Relaxed structures from a DFT study of these cases:
- an O vacancy near the interface of amorphous HfO2 on amorphous In3GaZn2O8
- an O vacancy with added N near the interface of amorphous HfO2 on amorphous In3GaZn2O8

They can include metastable forms and reference structures, such as a clean host or a free molecule. Learned potentials proposed many of the starting structures, and made any amorphous part.

A periodic cell (Ga10Hf40In30NO159Zn20, charge +5), relaxed in r2SCAN:
260
Lattice="11 0 0 0 11 0 0 0 26.6804" pbc="T T T"
In 1.762 9.235 0.298
O 4.413 5.709 0.362
O 5.13 10.964 0.519
Ga 0.871 4.059 0.741
O 3.511 8.238 0.759
In 9.669 1.804 0.949
O 10.546 5.368 0.913
Zn 5.103 1.839 1.069
O 0.456 7.757 1.158
O 7.028 5.276 1.44
Zn 6.955 7.371 1.434
O 7.466 9.632 1.502
O 8.903 7.327 1.622
In 9.668 9.378 1.81
O 0.617 2.587 1.908
O 0.756 10.179 1.949
In 1.914 0.927 2.018
O 1.982 5.019 1.99
In 4.891 9.491 1.985
In 3.688 6.481 2.121
Zn 7.257 0.387 2.284
In 8.918 5.239 2.315
O 3.608 2.128 2.415
Ga 0.781 6.423 2.424
O 9.284 0.39 2.483
O 6.433 2.245 2.499
Zn 5.924 4.101 2.458
O 9.18 3.18 2.742
O 5.422 7.592 2.763
O 3.176 10.389 2.996
Zn 3.043 3.761 3.271
O 2.163 7.264 3.385
O 4.607 5.004 3.51
O 5.83 10.68 3.571
O 10.57 5.845 3.677
Zn 4.317 0.87 3.824
In 1.612 9.198 3.755
Zn 7.793 2.401 3.886
In 0.003 3.406 3.932
O 10.345 9.078 3.928
O 7.97 5.637 4.214
O 0.756 1.289 4.257
In 10.032 0.125 4.501
In 5.826 6.607 4.609
In 9.3 7.366 4.628
O 1.866 3.838 4.805
O 8.077 0.667 4.898
O 7.349 8.092 4.907
In 6.679 9.926 5.331
O 3.658 1.375 5.516
O 7.069 3.096 5.576
O 9.801 3.642 5.642
Ga 8.113 4.648 5.803
O 3.944 6.954 5.817
O 1.904 9.242 5.847
In 2.623 5.331 6.035
In 1.655 1.334 6.17
O 6.387 5.528 6.265
O 10.755 0.107 6.541
O 9.97 7.886 6.543
O 4.834 9.725 6.532
Zn 5.472 3.593 6.611
Ga 3.42 8.507 6.625
In 7.677 1.449 6.816
Zn 0.3 9.226 6.947
Ga 4.369 0.483 6.975
O 3.759 4.096 7.224
O 7.507 10.394 7.214
O 0.994 5.64 7.285
O 5.689 1.628 7.527
In 10.684 4.03 7.549
O 8.839 5.225 7.538
O 2.761 0.439 7.862
O 0.851 2.328 7.933
Ga 9.196 7.022 7.907
Zn 6.332 6.205 8.011
O 9.006 2.281 8.125
In 10.37 0.68 8.542
O 6.281 4.183 8.502
O 2.907 8.191 8.465
O 7.593 7.558 8.644
Zn 1.386 6.708 8.845
O 0.422 9.761 8.95
In 6.896 9.535 8.981
In 4.343 4.449 9.217
In 8.092 3.807 9.32
O 10.433 7.116 9.337
Zn 2.12 2.194 9.378
In 2.623 10.08 9.435
Zn 5.591 1.583 9.516
O 5.124 10.662 9.615
O 5.349 6.436 9.709
O 8.82 10.219 9.733
O 2.714 5.524 9.792
O 3.976 2.547 9.932
O 10.113 4.326 9.866
Ga 10.174 8.897 10.154
O 7.132 2.308 10.517
In 3.694 7.361 10.504
O 10.301 1.287 10.55
O 2.21 0.66 10.693
Ga 9.747 5.939 10.868
O 7.922 5.165 11.1
O 1.566 7.247 11.084
O 6.474 8.99 11.052
In 8.352 0.768 11.171
O 1.536 3.139 11.242
In 6.857 6.97 11.197
O 9.012 7.652 11.287
O 3.429 9.252 11.366
Ga 5.101 10.175 11.526
Zn 0.654 0.322 11.704
In 10.544 3.064 11.671
In 1.948 5.129 11.742
O 10.832 9.553 11.829
In 3.47 2.007 11.964
O 3.769 4.101 12.228
O 5.4 0.946 12.271
Zn 7.312 3.595 12.264
O 10.729 5.243 12.367
O 4.995 6.771 12.446
O 8.801 2.467 12.686
In 1.385 8.393 12.762
In 8.986 8.844 13.028
O 8.052 10.722 12.953
O 0.1 1.236 13.305
Ga 4.774 5.13 13.275
O 2.8 0.689 13.517
O 5.266 9.802 13.531
O 2.012 6.297 13.611
O 6.302 4.209 13.737
O 7.516 7.534 13.718
Zn 5.667 7.956 13.893
Zn 9.368 1.021 14.031
O 10.562 7.88 13.981
O 1.456 3.336 14.076
Hf 6.268 0.461 14.193
Hf 10.998 6.022 14.326
Zn 3.586 10.082 14.419
N 0.432 3.737 14.616
O 2.262 8.686 14.633
Hf 1.458 1.127 14.889
O 5.15 1.94 15.109
O 4.191 5.271 15.059
O 8.04 0.606 15.32
O 10.806 2.862 15.31
O 9.359 5.402 15.299
Zn 7.843 6.678 15.387
Hf 3.007 6.904 15.43
O 4.776 7.987 15.623
O 0.292 10.701 15.601
Hf 5.707 3.9 15.765
O 1.185 6.051 16.007
O 5.729 10.708 16.063
O 2.887 10.831 16.151
O 2.377 2.339 16.251
O 7.441 2.878 16.374
O 6.718 5.483 16.459
Hf 9.155 3.891 16.651
Hf 4.294 1.186 16.888
O 7.617 7.944 16.944
Hf 1.293 9.589 16.863
Hf 5.759 8.934 17.163
Hf 7.793 0.943 17.287
O 4.565 3.368 17.336
O 2.501 7.813 17.339
O 10.739 8.172 17.441
O 0.125 4.186 17.609
O 9.412 10.718 17.746
Hf 2.032 3.297 17.942
Hf 0.819 6.48 17.991
O 9.298 2.192 18.066
O 8.695 4.897 18.184
O 5.949 1.274 18.256
Hf 6.97 6.097 18.398
O 5.297 7.416 18.443
Hf 8.968 8.794 18.365
O 4.43 9.936 18.44
O 7.155 10.001 18.447
O 1.27 10.63 18.533
O 3.342 1.833 18.695
O 2.245 5.138 18.818
O 0.872 2.132 19.102
Hf 10.475 0.55 19.283
O 5.982 4.776 19.331
Hf 5.224 2.973 19.482
Hf 10.131 3.713 19.511
O 8.297 7.226 19.519
Hf 3.653 8.167 19.489
O 10.707 5.857 19.616
O 1.523 7.657 19.741
O 10.038 9.446 19.982
Hf 5.913 10.705 20.032
Hf 2.502 0.663 20.165
O 6.842 2.395 20.467
O 4.523 1.025 20.728
O 9.808 1.953 20.662
O 8.703 4.502 20.69
O 3.647 6.577 20.741
Hf 1.575 5.73 20.809
O 2.698 9.694 20.766
O 5.067 9.045 20.875
O 0.605 0.171 21.038
O 0.515 3.949 21.075
O 4.297 3.678 21.164
Hf 9.289 6.345 21.208
Hf 0.686 9.055 21.259
O 7.366 10.615 21.332
O 2.285 1.901 21.759
O 0.14 6.956 21.92
Hf 7.52 3.434 21.985
O 8.035 7.615 22.119
Hf 0.276 2.086 22.162
Hf 4.464 5.474 22.299
O 6.467 5.169 22.39
O 2.302 5.603 22.645
Hf 4.168 2.13 22.69
Hf 3.919 9.108 22.651
Hf 8.213 9.529 22.694
O 10.234 9.376 22.807
O 1.981 8.545 22.851
O 4.226 0.007 23.121
O 8.913 5.363 23.075
O 6.231 2.32 23.221
O 8.974 2.586 23.234
O 4.853 7.358 23.288
O 0.611 0.648 23.744
O 4.09 4.017 23.662
O 0.494 3.228 23.83
Hf 7.298 6.578 23.844
Hf 1.392 6.867 23.928
O 7.298 8.642 24.291
O 8.652 10.917 24.253
Hf 9.778 4.184 24.548
O 3.242 1.798 24.571
Hf 7.556 1.682 24.686
Hf 10.524 10.22 24.735
O 6.165 0.178 24.925
O 10.964 5.883 24.937
O 3.777 9.168 24.87
O 5.785 5.769 25.003
O 2.844 6.29 25.122
Hf 4.162 0.092 25.283
Hf 1.221 1.861 25.298
O 0.616 8.478 25.273
O 8.073 3.505 25.442
O 8.44 6.255 25.512
Hf 3.905 4.29 25.638
Hf 4.537 7.361 25.636
Hf 7.303 9.884 26.112
O 10.893 0.524 26.23
O 10.63 3.093 26.195
O 9.316 9.133 26.238
O 5.345 3.109 26.345
O 2.21 3.476 26.297
Zn 6.8 4.654 26.316
Hf 10.064 7.095 26.387
O 2.433 0.285 26.536
O 7.965 0.952 26.642
O 6.084 8.268 26.587

A periodic cell (Ga10Hf40In30NO159Zn20, charge +5), relaxed in r2SCAN:
260
Lattice="11 0 0 0 11 0 0 0 26.6804" pbc="T T T"
In 1.767 9.238 0.291
O 4.418 5.708 0.359
O 5.129 10.968 0.516
Ga 0.88 4.062 0.736
O 3.514 8.238 0.755
In 9.675 1.809 0.945
O 10.557 5.373 0.917
Zn 5.107 1.844 1.061
O 0.462 7.763 1.158
O 7.031 5.282 1.444
Zn 6.966 7.379 1.428
O 7.47 9.629 1.497
O 8.914 7.332 1.635
In 9.677 9.383 1.808
O 0.625 2.593 1.903
O 0.765 10.183 1.946
In 1.921 0.93 2.016
O 1.991 5.02 1.989
In 4.898 9.493 1.979
In 3.696 6.483 2.118
Zn 7.264 0.392 2.263
In 8.925 5.242 2.311
O 3.616 2.132 2.408
Ga 0.788 6.425 2.419
O 9.29 0.394 2.479
O 6.436 2.248 2.495
Zn 5.931 4.102 2.459
O 9.187 3.183 2.737
O 5.429 7.595 2.758
O 3.186 10.392 2.993
Zn 3.05 3.762 3.266
O 2.171 7.263 3.384
O 4.613 5.006 3.511
O 5.842 10.684 3.561
O 10.584 5.842 3.677
In 1.624 9.2 3.75
Zn 4.331 0.874 3.813
Zn 7.802 2.395 3.877
In 0.013 3.415 3.923
O 10.359 9.085 3.926
O 0.771 1.294 4.245
O 7.986 5.642 4.21
In 10.048 0.132 4.496
In 5.841 6.611 4.599
In 9.313 7.371 4.62
O 1.877 3.827 4.809
O 8.092 0.669 4.895
O 7.361 8.095 4.906
In 6.692 9.932 5.318
O 3.681 1.382 5.508
O 7.09 3.097 5.567
O 9.822 3.648 5.64
Ga 8.134 4.649 5.794
O 3.964 6.956 5.811
O 1.92 9.243 5.841
In 2.64 5.337 6.019
In 1.675 1.366 6.154
O 6.402 5.525 6.249
O 10.78 0.125 6.533
O 9.981 7.901 6.535
O 4.847 9.73 6.527
Zn 5.49 3.592 6.594
Ga 3.436 8.508 6.616
In 7.695 1.452 6.813
Zn 0.316 9.239 6.938
Ga 4.387 0.489 6.969
O 3.773 4.09 7.203
O 7.52 10.397 7.202
O 1.018 5.651 7.278
O 5.706 1.633 7.526
In 10.708 4.043 7.545
O 8.857 5.236 7.529
O 2.779 0.463 7.86
O 0.88 2.346 7.933
Ga 9.215 7.032 7.901
Zn 6.355 6.211 7.987
O 9.03 2.288 8.114
In 10.4 0.696 8.536
O 6.306 4.187 8.485
O 2.927 8.19 8.457
O 7.611 7.561 8.649
Zn 1.408 6.707 8.847
O 0.447 9.772 8.938
In 6.91 9.55 8.968
In 4.365 4.457 9.185
Zn 2.177 2.17 9.348
In 8.117 3.815 9.306
O 10.454 7.127 9.326
In 2.649 10.081 9.423
Zn 5.603 1.592 9.519
O 5.123 10.672 9.601
O 5.359 6.439 9.675
O 8.843 10.232 9.717
O 2.732 5.505 9.794
O 3.998 2.573 9.948
O 10.144 4.335 9.855
Ga 10.197 8.91 10.141
O 10.331 1.306 10.543
O 7.157 2.314 10.499
In 3.714 7.358 10.491
O 2.244 0.667 10.681
Ga 9.774 5.953 10.856
O 6.48 8.996 11.02
O 7.947 5.171 11.079
In 6.891 6.982 11.134
O 1.591 7.239 11.072
In 8.381 0.773 11.163
O 1.558 3.124 11.337
O 9.031 7.667 11.274
O 3.441 9.246 11.353
Ga 5.11 10.18 11.512
Zn 0.679 0.338 11.682
In 10.556 3.086 11.678
In 1.974 5.128 11.747
O 10.87 9.561 11.81
In 3.49 2.007 11.979
Zn 7.33 3.583 12.233
O 5.428 0.951 12.251
O 3.766 4.091 12.301
O 10.739 5.259 12.353
O 5.047 6.769 12.411
O 8.818 2.447 12.661
In 1.433 8.401 12.744
O 8.078 10.719 12.939
In 9.043 8.851 13.023
O 0.128 1.192 13.318
Ga 4.823 5.145 13.262
O 2.855 0.643 13.511
O 5.296 9.793 13.495
O 2.072 6.303 13.605
O 6.34 4.202 13.717
O 7.558 7.571 13.725
O 10.629 7.867 13.94
Zn 5.702 7.954 13.862
Zn 9.348 1.012 14.052
Hf 6.273 0.451 14.183
Hf 0.048 6.005 14.324
O 0.742 3.883 14.462
Zn 3.662 10.046 14.477
O 2.305 8.684 14.619
Hf 1.501 1.006 14.89
N 0.277 2.845 14.926
O 5.144 1.948 15.079
O 4.282 5.318 15.065
O 8.007 0.521 15.338
O 10.06 2.801 15.251
O 9.434 5.541 15.38
Zn 7.89 6.756 15.391
Hf 3.034 6.913 15.422
O 4.812 7.996 15.603
O 0.302 10.619 15.597
Hf 5.705 3.871 15.732
O 1.235 6.07 16.008
O 5.639 10.692 16.023
O 2.405 2.324 16.188
O 2.88 10.802 16.189
O 7.381 2.808 16.351
O 6.966 5.332 16.457
Hf 8.93 4.042 16.672
Hf 4.282 1.202 16.872
Hf 1.293 9.557 16.907
O 7.59 7.917 16.978
Hf 5.744 8.95 17.166
Hf 7.796 0.953 17.301
O 4.575 3.375 17.311
O 2.516 7.821 17.35
O 0.06 4.199 17.535
O 10.725 8.156 17.458
O 9.424 10.719 17.753
Hf 1.964 3.293 17.875
Hf 0.808 6.457 17.981
O 9.205 2.227 18.109
O 5.922 1.265 18.244
O 8.659 4.89 18.35
Hf 6.965 6.116 18.411
O 5.273 7.4 18.409
Hf 8.964 8.8 18.38
O 7.15 10.01 18.429
O 4.427 9.925 18.455
O 1.263 10.626 18.554
O 3.302 1.858 18.672
O 2.222 5.1 18.793
O 0.815 2.139 19.042
Hf 10.456 0.552 19.299
O 5.952 4.79 19.317
Hf 5.197 2.983 19.461
Hf 10.109 3.7 19.491
O 8.275 7.234 19.538
Hf 3.644 8.151 19.486
O 10.706 5.843 19.618
O 1.522 7.642 19.736
O 10.027 9.437 19.994
Hf 5.903 10.705 20.026
Hf 2.501 0.655 20.149
O 6.819 2.396 20.445
O 4.51 1.023 20.708
O 9.805 1.942 20.677
O 3.649 6.553 20.722
O 8.757 4.473 20.782
Hf 1.573 5.705 20.801
O 2.697 9.686 20.762
O 5.068 9.037 20.872
O 0.608 0.169 21.033
O 0.536 3.925 21.057
O 4.3 3.675 21.163
Hf 9.291 6.341 21.224
Hf 0.689 9.047 21.259
O 7.366 10.615 21.317
O 2.285 1.893 21.743
O 0.144 6.948 21.918
Hf 7.492 3.414 21.974
O 8.03 7.622 22.119
Hf 0.281 2.089 22.156
Hf 4.468 5.473 22.297
O 6.475 5.166 22.386
O 2.303 5.603 22.639
Hf 3.92 9.108 22.646
Hf 4.16 2.128 22.683
Hf 8.214 9.535 22.686
O 1.982 8.542 22.848
O 10.236 9.376 22.805
O 4.232 0.006 23.112
O 8.929 5.414 23.117
O 6.218 2.307 23.225
O 8.954 2.599 23.241
O 4.852 7.359 23.282
O 0.616 0.649 23.743
O 4.089 4.015 23.656
O 0.489 3.229 23.826
Hf 7.303 6.587 23.85
Hf 1.391 6.862 23.924
O 8.654 10.925 24.249
O 7.303 8.65 24.288
Hf 9.777 4.183 24.546
O 3.24 1.795 24.561
Hf 7.551 1.69 24.694
Hf 10.525 10.224 24.731
O 6.168 0.176 24.926
O 10.966 5.883 24.945
O 3.778 9.17 24.866
O 5.782 5.768 24.996
O 2.846 6.29 25.117
Hf 4.166 0.093 25.278
Hf 1.223 1.861 25.296
O 0.619 8.48 25.269
O 8.08 3.508 25.46
O 8.425 6.277 25.542
Hf 3.915 4.29 25.632
Hf 4.537 7.362 25.632
Hf 7.309 9.883 26.107
O 10.895 0.528 26.228
O 10.638 3.098 26.194
O 9.322 9.138 26.238
O 5.356 3.104 26.329
O 2.219 3.477 26.291
Zn 6.808 4.671 26.317
Hf 10.068 7.098 26.388
O 2.436 0.288 26.531
O 7.966 0.953 26.647
O 6.086 8.269 26.58

A periodic cell (Ga10Hf40In30NO159Zn20, charge +5), relaxed in HSE06:
260
Lattice="11 0 0 0 11 0 0 0 26.6804" pbc="T T T"
In 1.755 9.233 0.296
O 4.415 5.763 0.359
O 5.116 10.983 0.529
Ga 0.864 4.061 0.744
O 3.514 8.274 0.752
In 9.681 1.802 0.946
O 10.545 5.379 0.912
Zn 5.11 1.846 1.092
O 0.453 7.772 1.147
O 7.063 5.298 1.433
Zn 6.954 7.386 1.429
O 7.477 9.658 1.494
O 8.908 7.352 1.607
In 9.668 9.394 1.803
O 0.645 2.575 1.907
O 1.987 5.056 1.948
O 0.755 10.193 1.942
In 1.943 0.923 1.955
In 4.882 9.514 1.986
In 3.692 6.518 2.115
Zn 7.255 0.388 2.319
In 8.937 5.258 2.323
O 3.608 2.124 2.433
Zn 5.936 4.12 2.413
Ga 0.783 6.439 2.412
O 9.29 0.403 2.477
O 6.465 2.264 2.494
O 9.22 3.203 2.745
O 5.418 7.623 2.763
O 3.158 10.396 2.981
Zn 3.049 3.796 3.219
O 2.162 7.302 3.348
O 4.627 5.033 3.469
O 5.805 10.687 3.587
O 10.556 5.914 3.66
In 1.599 9.215 3.737
Zn 4.268 0.859 3.854
Zn 7.815 2.432 3.881
In 0.024 3.376 3.945
O 10.337 9.103 3.927
O 7.978 5.649 4.215
O 0.715 1.308 4.329
In 10.013 0.131 4.496
In 5.824 6.611 4.597
In 9.29 7.387 4.616
O 1.863 3.948 4.718
O 8.068 0.671 4.882
O 7.341 8.1 4.889
In 6.663 9.92 5.327
O 3.597 1.316 5.556
O 7.093 3.108 5.579
O 9.815 3.661 5.633
Ga 8.127 4.659 5.796
O 3.914 6.964 5.792
O 1.895 9.288 5.831
In 2.614 5.335 6.026
In 1.622 1.173 6.22
O 6.396 5.544 6.252
O 9.978 7.833 6.535
O 4.827 9.717 6.532
O 10.711 0.062 6.561
Zn 5.493 3.613 6.613
Ga 3.402 8.514 6.613
In 7.665 1.443 6.794
Zn 0.277 9.193 6.931
Ga 4.374 0.467 7.005
O 3.777 4.138 7.207
O 7.498 10.398 7.189
O 1.002 5.579 7.303
O 5.684 1.642 7.496
In 10.688 3.984 7.531
O 8.845 5.198 7.543
O 2.78 0.385 7.913
O 0.838 2.273 7.935
Ga 9.218 6.984 7.914
Zn 6.342 6.206 8.005
O 8.99 2.259 8.112
O 2.869 8.174 8.44
O 6.277 4.185 8.516
In 10.335 0.659 8.552
O 7.617 7.553 8.627
Zn 1.398 6.674 8.84
In 6.95 9.53 8.972
O 0.398 9.742 8.952
In 4.327 4.453 9.192
In 8.093 3.797 9.306
O 10.444 7.097 9.35
Zn 2.111 2.169 9.395
Zn 5.613 1.637 9.499
In 2.538 10.032 9.456
O 5.304 10.716 9.618
O 5.338 6.437 9.689
O 8.834 10.221 9.74
O 2.723 5.523 9.823
O 3.974 2.562 9.934
O 10.092 4.311 9.867
Ga 10.167 8.879 10.165
O 7.162 2.323 10.524
In 3.703 7.357 10.507
O 10.293 1.276 10.552
O 2.205 0.643 10.706
Ga 9.737 5.923 10.871
O 7.916 5.17 11.092
O 1.616 7.259 11.12
O 6.511 8.959 11.055
In 8.35 0.774 11.174
O 1.524 3.14 11.234
In 6.841 6.95 11.168
O 9.013 7.639 11.282
O 3.512 9.273 11.256
Ga 5.16 10.187 11.484
In 10.543 3.061 11.643
Zn 0.641 0.317 11.718
In 1.955 5.113 11.756
O 10.829 9.533 11.832
In 3.476 1.986 11.96
O 5.407 0.948 12.276
Zn 7.339 3.606 12.275
O 3.738 4.067 12.276
O 10.73 5.237 12.359
O 4.998 6.736 12.435
O 8.828 2.472 12.679
In 1.31 8.344 12.796
O 8.06 10.719 12.941
In 8.951 8.825 13.013
O 0.105 1.203 13.33
Ga 4.77 5.106 13.28
O 2.807 0.692 13.521
O 5.269 9.801 13.515
O 1.986 6.258 13.627
O 6.295 4.188 13.742
O 7.511 7.542 13.749
Zn 5.657 7.953 13.868
Zn 9.361 1.016 14.025
O 10.522 7.846 13.97
O 1.427 3.314 14.102
Hf 6.259 0.454 14.194
Hf 10.983 5.992 14.334
Zn 3.581 10.068 14.399
N 0.412 3.704 14.635
O 2.267 8.662 14.596
Hf 1.464 1.102 14.897
O 5.152 1.93 15.123
O 4.197 5.272 15.062
O 8.026 0.607 15.316
O 10.794 2.848 15.326
O 9.351 5.378 15.306
Zn 7.846 6.672 15.404
Hf 2.997 6.895 15.427
O 4.765 7.981 15.613
O 0.306 10.677 15.618
Hf 5.705 3.893 15.773
O 1.169 6.051 16.009
O 5.722 10.701 16.068
O 2.89 10.813 16.147
O 2.37 2.315 16.265
O 7.436 2.869 16.386
O 6.721 5.468 16.47
Hf 9.147 3.879 16.671
Hf 4.287 1.184 16.892
Hf 1.299 9.585 16.888
O 7.61 7.932 16.964
Hf 5.749 8.923 17.158
Hf 7.782 0.935 17.286
O 4.558 3.353 17.335
O 2.49 7.804 17.325
O 10.737 8.173 17.457
O 0.121 4.182 17.617
O 9.399 10.721 17.759
Hf 2.027 3.289 17.946
Hf 0.818 6.477 17.994
O 9.293 2.188 18.07
O 8.697 4.896 18.195
O 5.944 1.266 18.265
Hf 6.971 6.092 18.405
O 5.296 7.412 18.444
Hf 8.963 8.796 18.374
O 4.43 9.917 18.446
O 7.144 9.995 18.438
O 1.268 10.637 18.544
O 3.34 1.837 18.704
O 2.237 5.132 18.817
O 0.871 2.132 19.108
Hf 10.473 0.551 19.289
O 5.974 4.769 19.319
Hf 5.225 2.968 19.493
Hf 10.136 3.712 19.52
O 8.301 7.225 19.525
Hf 3.665 8.157 19.508
O 10.714 5.855 19.624
O 1.535 7.652 19.74
O 10.042 9.454 19.983
Hf 5.902 10.694 20.025
Hf 2.5 0.666 20.172
O 6.84 2.409 20.479
O 4.523 1.02 20.729
O 9.818 1.955 20.664
O 8.708 4.503 20.695
O 3.644 6.562 20.748
Hf 1.579 5.732 20.81
O 2.695 9.694 20.769
O 5.057 9.037 20.881
O 0.609 0.175 21.038
O 0.518 3.951 21.077
O 4.313 3.677 21.185
Hf 9.295 6.343 21.208
Hf 0.688 9.057 21.259
O 7.36 10.593 21.315
O 2.29 1.903 21.764
O 0.147 6.961 21.916
Hf 7.512 3.453 21.993
O 8.051 7.616 22.124
Hf 0.283 2.093 22.16
Hf 4.457 5.476 22.322
O 6.464 5.189 22.394
O 2.299 5.606 22.649
Hf 4.174 2.134 22.7
Hf 3.915 9.119 22.658
Hf 8.217 9.531 22.686
O 1.98 8.549 22.849
O 10.238 9.381 22.805
O 4.238 0.015 23.127
O 8.91 5.362 23.07
O 6.236 2.329 23.229
O 8.968 2.6 23.234
O 4.843 7.371 23.287
O 0.609 0.66 23.739
O 4.094 4.018 23.683
O 0.48 3.232 23.834
Hf 7.304 6.587 23.841
Hf 1.394 6.875 23.926
O 8.658 10.916 24.237
O 7.308 8.649 24.284
O 3.24 1.791 24.575
Hf 9.77 4.201 24.556
Hf 7.575 1.684 24.674
Hf 10.531 10.229 24.728
O 6.173 0.194 24.94
O 10.967 5.896 24.936
O 3.777 9.182 24.86
O 5.786 5.794 25.001
O 2.853 6.307 25.116
Hf 4.169 0.097 25.286
Hf 1.218 1.878 25.287
O 0.623 8.492 25.271
O 8.064 3.51 25.431
O 8.454 6.248 25.497
Hf 4.545 7.388 25.635
Hf 3.891 4.333 25.652
Hf 7.322 9.899 26.108
O 10.902 0.539 26.217
O 10.624 3.102 26.204
O 9.329 9.146 26.232
O 2.201 3.489 26.288
Zn 6.804 4.67 26.31
O 5.311 3.179 26.421
Hf 10.062 7.104 26.391
O 2.431 0.277 26.533
O 7.997 0.961 26.618
O 6.092 8.295 26.579
